Simulation summary

ordered CdTe0.5S0.5 (P3m1) by AMSET without the carriers' screening of phonons (r2SCAN's bands fitted to HSE06's, with spin-orbit coupling) -> share of polar phonons in the pure crystal's scattering of holes at 900 K 90 %, ratio of the best axis's peak power factor with holes at 900 K by AMSET to the worst axis's at that doping 32.5, peak power factor with holes at 900 K by AMSET along the best axis 9.1 μW/(cm K²), conductivity with 10¹⁹ holes per cm³ at 900 K by AMSET 20 S/cm, mobility with 10¹⁹ holes per cm³ at 900 K by AMSET 13 cm²/(V s)
Rb4CdCl6 (rubidium cadmium chloride) (R-3c) by AMSET without the carriers' screening of phonons (r2SCAN's bands fitted to HSE06's, with spin-orbit coupling) -> share of polar phonons in the pure crystal's scattering of holes at 900 K 98 %, ratio of the best axis's peak power factor with holes at 900 K by AMSET to the worst axis's at that doping 1.0, peak power factor with holes at 900 K by AMSET along the best axis 0.2 μW/(cm K²), conductivity with 10¹⁹ holes per cm³ at 900 K by AMSET 0.00 S/cm, mobility with 10¹⁹ holes per cm³ at 900 K by AMSET 0.0 cm²/(V s)
tetragonal lead(II) titanate by AMSET without the carriers' screening of phonons (r2SCAN's bands fitted to HSE06's, with spin-orbit coupling) -> share of polar phonons in the pure crystal's scattering of holes at 900 K 90 %, ratio of the best axis's peak power factor with holes at 900 K by AMSET to the worst axis's at that doping 2.4, peak power factor with holes at 900 K by AMSET along the best axis 7.5 μW/(cm K²), conductivity with 10¹⁹ holes per cm³ at 900 K by AMSET 10 S/cm, mobility with 10¹⁹ holes per cm³ at 900 K by AMSET 6 cm²/(V s)
SnSiO3 (R-3) by AMSET without the carriers' screening of phonons (r2SCAN's bands fitted to HSE06's, with spin-orbit coupling) -> share of polar phonons in the pure crystal's scattering of holes at 900 K 93 %, ratio of the best axis's peak power factor with holes at 900 K by AMSET to the worst axis's at that doping 1.3, peak power factor with holes at 900 K by AMSET along the best axis 3.0 μW/(cm K²), conductivity with 10¹⁹ holes per cm³ at 900 K by AMSET 19 S/cm, mobility with 10¹⁹ holes per cm³ at 900 K by AMSET 12 cm²/(V s)
Ruddlesden-Popper Ti2Ca3O7 by AMSET without the carriers' screening of phonons (r2SCAN's bands fitted to HSE06's, with spin-orbit coupling) -> share of polar phonons in the pure crystal's scattering of holes at 900 K 88 %, ratio of the best axis's peak power factor with holes at 900 K by AMSET to the worst axis's at that doping 2.1, peak power factor with holes at 900 K by AMSET along the best axis 2.3 μW/(cm K²), conductivity with 10¹⁹ holes per cm³ at 900 K by AMSET 0.00 S/cm, mobility with 10¹⁹ holes per cm³ at 900 K by AMSET 0.0 cm²/(V s)
Al2GeS (I-42d) by AMSET without the carriers' screening of phonons (r2SCAN's bands fitted to HSE06's, with spin-orbit coupling) -> share of polar phonons in the pure crystal's scattering of holes at 900 K 89 %, ratio of the best axis's peak power factor with holes at 900 K by AMSET to the worst axis's at that doping 1.3, peak power factor with holes at 900 K by AMSET along the best axis 44.2 μW/(cm K²), conductivity with 10¹⁹ holes per cm³ at 900 K by AMSET 11 S/cm, mobility with 10¹⁹ holes per cm³ at 900 K by AMSET 7 cm²/(V s)
tin niobate (SnNb2O6) (C2/c) by AMSET without the carriers' screening of phonons (r2SCAN's bands fitted to HSE06's, with spin-orbit coupling) -> share of polar phonons in the pure crystal's scattering of holes at 900 K 94 %, ratio of the best axis's peak power factor with holes at 900 K by AMSET to the worst axis's at that doping 3.7, peak power factor with holes at 900 K by AMSET along the best axis 3.2 μW/(cm K²), conductivity with 10¹⁹ holes per cm³ at 900 K by AMSET 3 S/cm, mobility with 10¹⁹ holes per cm³ at 900 K by AMSET 2 cm²/(V s)
Cs2AgTaTe4 (Fddd) by AMSET without the carriers' screening of phonons (r2SCAN's bands fitted to HSE06's, with spin-orbit coupling) -> share of polar phonons in the pure crystal's scattering of holes at 900 K 96 %, ratio of the best axis's peak power factor with holes at 900 K by AMSET to the worst axis's at that doping 51.7, peak power factor with holes at 900 K by AMSET along the best axis 7.1 μW/(cm K²), conductivity with 10¹⁹ holes per cm³ at 900 K by AMSET 2 S/cm, mobility with 10¹⁹ holes per cm³ at 900 K by AMSET 1 cm²/(V s)
ordered Mg0.75Zn0.25Se (P-43m) by AMSET without the carriers' screening of phonons (r2SCAN's bands fitted to HSE06's, with spin-orbit coupling) -> share of polar phonons in the pure crystal's scattering of holes at 900 K 91 %, ratio of the best axis's peak power factor with holes at 900 K by AMSET to the worst axis's at that doping 1.0, peak power factor with holes at 900 K by AMSET along the best axis 9.3 μW/(cm K²), conductivity with 10¹⁹ holes per cm³ at 900 K by AMSET 5 S/cm, mobility with 10¹⁹ holes per cm³ at 900 K by AMSET 3 cm²/(V s)
ordered Mg0.2Cd0.8S (I-4) by AMSET without the carriers' screening of phonons (r2SCAN's bands fitted to HSE06's, with spin-orbit coupling) -> share of polar phonons in the pure crystal's scattering of holes at 900 K 92 %, ratio of the best axis's peak power factor with holes at 900 K by AMSET to the worst axis's at that doping 1.1, peak power factor with holes at 900 K by AMSET along the best axis 14.2 μW/(cm K²), conductivity with 10¹⁹ holes per cm³ at 900 K by AMSET 5 S/cm, mobility with 10¹⁹ holes per cm³ at 900 K by AMSET 3 cm²/(V s)
Na2TiGeO5 (P4/nmm) by AMSET without the carriers' screening of phonons (r2SCAN's bands fitted to HSE06's, with spin-orbit coupling) -> share of polar phonons in the pure crystal's scattering of holes at 900 K 98 %, ratio of the best axis's peak power factor with holes at 900 K by AMSET to the worst axis's at that doping 31.0, peak power factor with holes at 900 K by AMSET along the best axis 1.8 μW/(cm K²), conductivity with 10¹⁹ holes per cm³ at 900 K by AMSET 0.00 S/cm, mobility with 10¹⁹ holes per cm³ at 900 K by AMSET 0.0 cm²/(V s)
ordered Ga0.2Al0.8Sb (Imm2) by AMSET without the carriers' screening of phonons (r2SCAN's bands fitted to HSE06's, with spin-orbit coupling) -> share of polar phonons in the pure crystal's scattering of holes at 900 K 83 %, ratio of the best axis's peak power factor with holes at 900 K by AMSET to the worst axis's at that doping 1.3, peak power factor with holes at 900 K by AMSET along the best axis 46.7 μW/(cm K²), conductivity with 10¹⁹ holes per cm³ at 900 K by AMSET 134 S/cm, mobility with 10¹⁹ holes per cm³ at 900 K by AMSET 83 cm²/(V s)
YBiSe3 (R3m) by AMSET without the carriers' screening of phonons (r2SCAN's bands fitted to HSE06's, with spin-orbit coupling) -> share of polar phonons in the pure crystal's scattering of holes at 900 K 95 %, ratio of the best axis's peak power factor with holes at 900 K by AMSET to the worst axis's at that doping 2.2, peak power factor with holes at 900 K by AMSET along the best axis 7.5 μW/(cm K²), conductivity with 10¹⁹ holes per cm³ at 900 K by AMSET 11 S/cm, mobility with 10¹⁹ holes per cm³ at 900 K by AMSET 7 cm²/(V s)
PbSnO3 (R-3) by AMSET without the carriers' screening of phonons (r2SCAN's bands fitted to HSE06's, with spin-orbit coupling) -> share of polar phonons in the pure crystal's scattering of holes at 900 K 91 %, ratio of the best axis's peak power factor with holes at 900 K by AMSET to the worst axis's at that doping 1.2, peak power factor with holes at 900 K by AMSET along the best axis 7.4 μW/(cm K²), conductivity with 10¹⁹ holes per cm³ at 900 K by AMSET 2 S/cm, mobility with 10¹⁹ holes per cm³ at 900 K by AMSET 1 cm²/(V s)
LiSrSb (lithium strontium antimonide) (Pnma) by AMSET without the carriers' screening of phonons (r2SCAN's bands fitted to HSE06's, with spin-orbit coupling) -> share of polar phonons in the pure crystal's scattering of holes at 900 K 98 %, ratio of the best axis's peak power factor with holes at 900 K by AMSET to the worst axis's at that doping 1.2, peak power factor with holes at 900 K by AMSET along the best axis 7.1 μW/(cm K²), conductivity with 10¹⁹ holes per cm³ at 900 K by AMSET 26 S/cm, mobility with 10¹⁹ holes per cm³ at 900 K by AMSET 16 cm²/(V s)
GeSiS4 (I-4) by AMSET without the carriers' screening of phonons (r2SCAN's bands fitted to HSE06's, with spin-orbit coupling) -> share of polar phonons in the pure crystal's scattering of holes at 900 K 91 %, ratio of the best axis's peak power factor with holes at 900 K by AMSET to the worst axis's at that doping 1.3, peak power factor with holes at 900 K by AMSET along the best axis 8.0 μW/(cm K²), conductivity with 10¹⁹ holes per cm³ at 900 K by AMSET 2 S/cm, mobility with 10¹⁹ holes per cm³ at 900 K by AMSET 1 cm²/(V s)
ordered ZnTe0.5S0.5 (Cm) by AMSET without the carriers' screening of phonons (r2SCAN's bands fitted to HSE06's, with spin-orbit coupling) -> share of polar phonons in the pure crystal's scattering of holes at 900 K 88 %, ratio of the best axis's peak power factor with holes at 900 K by AMSET to the worst axis's at that doping 23.2, peak power factor with holes at 900 K by AMSET along the best axis 33.1 μW/(cm K²), conductivity with 10¹⁹ holes per cm³ at 900 K by AMSET 16 S/cm, mobility with 10¹⁹ holes per cm³ at 900 K by AMSET 10 cm²/(V s)
ordered Mg0.75Cd0.25S (P-43m) by AMSET without the carriers' screening of phonons (r2SCAN's bands fitted to HSE06's, with spin-orbit coupling) -> share of polar phonons in the pure crystal's scattering of holes at 900 K 87 %, ratio of the best axis's peak power factor with holes at 900 K by AMSET to the worst axis's at that doping 1.0, peak power factor with holes at 900 K by AMSET along the best axis 9.4 μW/(cm K²), conductivity with 10¹⁹ holes per cm³ at 900 K by AMSET 2 S/cm, mobility with 10¹⁹ holes per cm³ at 900 K by AMSET 1 cm²/(V s)
ordered Mg0.5Hg0.5Se0.5S0.5 (P3m1) by AMSET without the carriers' screening of phonons (r2SCAN's bands fitted to HSE06's, with spin-orbit coupling) -> share of polar phonons in the pure crystal's scattering of holes at 900 K 95 %, ratio of the best axis's peak power factor with holes at 900 K by AMSET to the worst axis's at that doping 15.2, peak power factor with holes at 900 K by AMSET along the best axis 11.3 μW/(cm K²), conductivity with 10¹⁹ holes per cm³ at 900 K by AMSET 7 S/cm, mobility with 10¹⁹ holes per cm³ at 900 K by AMSET 4 cm²/(V s)
Ag7Te2Br3 (Cmc2_1) by AMSET without the carriers' screening of phonons (r2SCAN's bands fitted to HSE06's, with spin-orbit coupling) -> share of polar phonons in the pure crystal's scattering of holes at 900 K 90 %, ratio of the best axis's peak power factor with holes at 900 K by AMSET to the worst axis's at that doping 18.9, peak power factor with holes at 900 K by AMSET along the best axis 5.6 μW/(cm K²), conductivity with 10¹⁹ holes per cm³ at 900 K by AMSET 2 S/cm, mobility with 10¹⁹ holes per cm³ at 900 K by AMSET 1 cm²/(V s)
Zn4(P2S6)3 (C2/m) by AMSET without the carriers' screening of phonons (r2SCAN's bands fitted to HSE06's, with spin-orbit coupling) -> share of polar phonons in the pure crystal's scattering of holes at 900 K 94 %, ratio of the best axis's peak power factor with holes at 900 K by AMSET to the worst axis's at that doping 9.7, peak power factor with holes at 900 K by AMSET along the best axis 4.1 μW/(cm K²), conductivity with 10¹⁹ holes per cm³ at 900 K by AMSET 2 S/cm, mobility with 10¹⁹ holes per cm³ at 900 K by AMSET 1 cm²/(V s)
ZrGeO3 (R-3) by AMSET without the carriers' screening of phonons (r2SCAN's bands fitted to HSE06's, with spin-orbit coupling) -> share of polar phonons in the pure crystal's scattering of holes at 900 K 99 %, ratio of the best axis's peak power factor with holes at 900 K by AMSET to the worst axis's at that doping 1.7, peak power factor with holes at 900 K by AMSET along the best axis 2.6 μW/(cm K²), conductivity with 10¹⁹ holes per cm³ at 900 K by AMSET 6 S/cm, mobility with 10¹⁹ holes per cm³ at 900 K by AMSET 4 cm²/(V s)
Sr3SbBO3 (P6_3/mmc) by AMSET without the carriers' screening of phonons (r2SCAN's bands fitted to HSE06's, with spin-orbit coupling) -> share of polar phonons in the pure crystal's scattering of holes at 900 K 93 %, ratio of the best axis's peak power factor with holes at 900 K by AMSET to the worst axis's at that doping 1.7, peak power factor with holes at 900 K by AMSET along the best axis 4.6 μW/(cm K²), conductivity with 10¹⁹ holes per cm³ at 900 K by AMSET 1 S/cm, mobility with 10¹⁹ holes per cm³ at 900 K by AMSET 1 cm²/(V s)
Ba5B3O9CN (C222_1) by AMSET without the carriers' screening of phonons (r2SCAN's bands fitted to HSE06's, with spin-orbit coupling) -> share of polar phonons in the pure crystal's scattering of holes at 900 K 98 %, ratio of the best axis's peak power factor with holes at 900 K by AMSET to the worst axis's at that doping 3.5, peak power factor with holes at 900 K by AMSET along the best axis 0.3 μW/(cm K²), conductivity with 10¹⁹ holes per cm³ at 900 K by AMSET 0.00 S/cm, mobility with 10¹⁹ holes per cm³ at 900 K by AMSET 0.0 cm²/(V s)
lead(II) metasilicate (PbSiO3) (R-3) by AMSET without the carriers' screening of phonons (r2SCAN's bands fitted to HSE06's, with spin-orbit coupling) -> share of polar phonons in the pure crystal's scattering of holes at 900 K 97 %, ratio of the best axis's peak power factor with holes at 900 K by AMSET to the worst axis's at that doping 1.2, peak power factor with holes at 900 K by AMSET along the best axis 3.2 μW/(cm K²), conductivity with 10¹⁹ holes per cm³ at 900 K by AMSET 13 S/cm, mobility with 10¹⁹ holes per cm³ at 900 K by AMSET 8 cm²/(V s)
germanium(IV) selenide (GeSe2) (Fdd2) by AMSET without the carriers' screening of phonons (r2SCAN's bands fitted to HSE06's, with spin-orbit coupling) -> share of polar phonons in the pure crystal's scattering of holes at 900 K 93 %, ratio of the best axis's peak power factor with holes at 900 K by AMSET to the worst axis's at that doping 2.0, peak power factor with holes at 900 K by AMSET along the best axis 3.2 μW/(cm K²), conductivity with 10¹⁹ holes per cm³ at 900 K by AMSET 0.00 S/cm, mobility with 10¹⁹ holes per cm³ at 900 K by AMSET 0.0 cm²/(V s)
ordered CuGaSe0.5S1.5 (C2) by AMSET without the carriers' screening of phonons (r2SCAN's bands fitted to HSE06's, with spin-orbit coupling) -> share of polar phonons in the pure crystal's scattering of holes at 900 K 96 %, ratio of the best axis's peak power factor with holes at 900 K by AMSET to the worst axis's at that doping 1.0, peak power factor with holes at 900 K by AMSET along the best axis 28.7 μW/(cm K²), conductivity with 10¹⁹ holes per cm³ at 900 K by AMSET 15 S/cm, mobility with 10¹⁹ holes per cm³ at 900 K by AMSET 9 cm²/(V s)
CuZn2AlTe4 (I-42m) by AMSET without the carriers' screening of phonons (r2SCAN's bands fitted to HSE06's, with spin-orbit coupling) -> share of polar phonons in the pure crystal's scattering of holes at 900 K 94 %, ratio of the best axis's peak power factor with holes at 900 K by AMSET to the worst axis's at that doping 1.0, peak power factor with holes at 900 K by AMSET along the best axis 21.5 μW/(cm K²), conductivity with 10¹⁹ holes per cm³ at 900 K by AMSET 35 S/cm, mobility with 10¹⁹ holes per cm³ at 900 K by AMSET 22 cm²/(V s)
cesium hexabromostannate(IV) (Cs2SnBr6) (Fm-3m) by AMSET without the carriers' screening of phonons (r2SCAN's bands fitted to HSE06's, with spin-orbit coupling) -> share of polar phonons in the pure crystal's scattering of holes at 900 K 97 %, ratio of the best axis's peak power factor with holes at 900 K by AMSET to the worst axis's at that doping 1.0, peak power factor with holes at 900 K by AMSET along the best axis 1.0 μW/(cm K²), conductivity with 10¹⁹ holes per cm³ at 900 K by AMSET 0.00 S/cm, mobility with 10¹⁹ holes per cm³ at 900 K by AMSET 0.0 cm²/(V s)
Mg2CdZn2Te5 (I-4m2) by AMSET without the carriers' screening of phonons (r2SCAN's bands fitted to HSE06's, with spin-orbit coupling) -> share of polar phonons in the pure crystal's scattering of holes at 900 K 93 %, ratio of the best axis's peak power factor with holes at 900 K by AMSET to the worst axis's at that doping 6.0, peak power factor with holes at 900 K by AMSET along the best axis 11.8 μW/(cm K²), conductivity with 10¹⁹ holes per cm³ at 900 K by AMSET 11 S/cm, mobility with 10¹⁹ holes per cm³ at 900 K by AMSET 7 cm²/(V s)
Ca3BO3P (P6_3/mmc) by AMSET without the carriers' screening of phonons (r2SCAN's bands fitted to HSE06's, with spin-orbit coupling) -> share of polar phonons in the pure crystal's scattering of holes at 900 K 86 %, ratio of the best axis's peak power factor with holes at 900 K by AMSET to the worst axis's at that doping 3.9, peak power factor with holes at 900 K by AMSET along the best axis 11.6 μW/(cm K²), conductivity with 10¹⁹ holes per cm³ at 900 K by AMSET 1 S/cm, mobility with 10¹⁹ holes per cm³ at 900 K by AMSET 1 cm²/(V s)
CsYZnTe3 (cesium yttrium zinc telluride) (Cmcm) by AMSET without the carriers' screening of phonons (r2SCAN's bands fitted to HSE06's, with spin-orbit coupling) -> share of polar phonons in the pure crystal's scattering of holes at 900 K 98 %, ratio of the best axis's peak power factor with holes at 900 K by AMSET to the worst axis's at that doping 10.1, peak power factor with holes at 900 K by AMSET along the best axis 8.2 μW/(cm K²), conductivity with 10¹⁹ holes per cm³ at 900 K by AMSET 10 S/cm, mobility with 10¹⁹ holes per cm³ at 900 K by AMSET 6 cm²/(V s)